[PBEsol] clean Mo(110), band of the antisymmetric C-H stretch of CH3 bonded to N (2 modes per cell) at the reacting site before the step NMe2* → MeN=CH2* + H* (earlier: NMe2 is adsorbed alone), 1.1 nm² cell (remark: such values missed their lab check in r2SCAN+rVV10): harmonic band position averaged over modes with intensities as weights = 2964 cm-1
[PBEsol] α-cristobalite SiO2(101) with 4.9 single silanols per nm², band of the symmetric C-H stretch of CH3 bonded to Si (3 modes per cell) at the reacting site before the step O-SiMe3* + Al2Me6 → O-Al2Me5* + SiMe4 (earlier: SiMe3(NMe2) binds at O-H and loses NMe2 as HNMe2), 1.6 nm² cell (remark: such values missed their lab check in r2SCAN+rVV10): harmonic band position averaged over modes with intensities as weights = 2945 cm-1
[r²SCAN+rVV10] GaAs(110) passivated with one OH group on every outermost Ga and one H atom on every outermost As, band of the bend of OH bonded to Ga (4 modes per cell) at the reacting site before the step O-H* + SiMe3(NMe2) → O-SiMe3* + HNMe2, 1.4 nm² cell: harmonic band position averaged over modes with intensities as weights = 852 cm-1, harmonic band position after H → D exchange = 613 cm-1
[RPBE at r²SCAN's lattice] HfO2 (Pca2_1), H_i-Ta_Hf associate, charge 0, C1 symmetry, local vibrational mode: the 3rd highest of 3: harmonic frequency ω = 1171 cm-1
[r²SCAN] C (Fd-3m), C_i-Mg_C associate, charge -2, C1 but nearly Cs symmetry, further mode above the host's phonon bands: the 5th highest of 5 calculated, largest on a C with 4 C as neighbours (remark: the defect has a further local mode, which wasn't calculated): harmonic frequency ω = 1392 cm-1
[r²SCAN+rVV10] bare (010) facet of β-phase Ga2O3, band of the Hf-Cl stretch of Cl bonded to Hf (one mode per cell) at the reacting site after the step HfCl4 → HfCl3* + Cl*, 1.4 nm² cell (remark: such values missed their lab check in r2SCAN+rVV10; other bonds also changed, which the equation doesn't show; the product may have lower forms): harmonic frequency ω = 394 cm-1
[PBEsol] clean Ru(0001), band of the symmetric W-F stretch of F bonded to W (one mode per cell) at the reacting site before the step WF4* → WF3* + F* (earlier: WF6 dissociates at its bond to F, then the fragment gives F to the face), 1.0 nm² cell (remark: such values missed their lab check in r2SCAN+rVV10): harmonic frequency ω = 686 cm-1
[PBEsol] otherwise H-terminated Si(001)-2×1, band of the rock of GeH3 bonded to Si (mixed with the motion of the slab's own bonds; 2 modes per cell) at the reacting site after the step Ge2H6(g) → GeH3* + GeH3* (at the two atoms of one dimer (bare Si and bare Sn)), 2.4 nm² cell (remark: the product may have lower forms): harmonic band position averaged over modes with intensities as weights = 450 cm-1
[PBEsol at r²SCAN's lattice] ordered Hf0.5Zr0.5O2 (Pc), Ga_Hf-C_O associate, polar orthorhombic phase, Hf and Zr in alternate (001) planes, charge +3, at a 3-fold site of O, C1 symmetry, local vibrational mode: the highest of 4 (remark: its lab check passed, but had no case like this; the structure may be metastable in r2SCAN): harmonic frequency ω = 1099 cm-1
[rev-vdW-DF2] hydroxylated h-La2O3(0001) slab carrying 10.0 OH groups per nm², band of the O-H stretch of OH bonded to three La (3 modes per cell) at the reacting site after the step O-H* + MoO2Cl2 → O-MoO2Cl* + HCl, 1.2 nm² cell (remark: such values missed their lab check in r2SCAN+rVV10; one of several forms of this termination; the product may have lower forms): harmonic band position averaged over modes with intensities as weights = 3659 cm-1
[r²SCAN+rVV10] hydroxylated α-Al2O3(0001), with 15.3 bridging OH per nm², band of the antisymmetric Mo-F stretch of F bonded to Mo (3 modes per cell) at the reacting site before the step O-MoF5* + H2O → O-MoF4(OH)* + HF (earlier: MoF6 binds at O-H and loses F as HF), 1.4 nm² cell (remark: such values missed their lab check in r2SCAN+rVV10; less sure, as it couples to atoms that were held): harmonic band position averaged over modes with intensities as weights = 617 cm-1, harmonic band position after H → D exchange = 615 cm-1
[r²SCAN+rVV10] (2×1)-reconstructed Si0.5Ge0.5(100) surface with each dimer atom capped by a single H, band of the antisymmetric C-H stretch of CH2 bonded to C and N (one mode per cell) at the reacting site after the step Si-H* + Hf(NEtMe)4 → Si-Hf(NEtMe)3* + HNEtMe, 1.2 nm² cell (remark: one random arrangement of the alloy; the product may have lower forms): harmonic frequency ω = 2939 cm-1, anharmonic vibrational frequency in the Morse approximation = 2804 cm-1, harmonic band position after H → D exchange = 2180 cm-1
[rev-vdW-DF2] β-Si3N4(0001) with 6.0 OH/nm² and 6.0 NH/nm², band of the Si-O stretch of OH bonded to Si (mixed with the antisymmetric Si-N stretch of NH bonded to two Si; one mode per cell) at the reacting site after the step O-H* + HfCl4 → O-HfCl3* + HCl, 1.5 nm² cell (remark: such values missed their lab check in r2SCAN+rVV10; the product may have lower forms): harmonic frequency ω = 864 cm-1
[HSE06 at r²SCAN's lattice] bixbyite Y2O3, Hf_Y-Al_Y associate, charge -1, C1 symmetry, local vibrational mode: the highest of 2 found about its light atoms, mainly a stretch of O-Al (remark: its lab check passed, but had no case like this): harmonic frequency ω = 735 cm-1
[PBEsol] diamond-cubic Ge, Li_i-Ga_Ge associate, at the measured lattice, charge 0, C3v symmetry, local vibrational mode: the 2nd highest of 2, 2-fold degenerate: harmonic mode frequency ω (64-site supercell, Brillouin zone sampled at one point) = 348 cm-1
[RPBE at r²SCAN's lattice] ZnTe (F-43m), V_Te-P_Te associate, charge +1, Cs symmetry, local vibrational mode: the highest of 4, mainly a stretch of Zn-P: harmonic mode frequency ω (64-site supercell, Brillouin zone sampled at one point) = 378 cm-1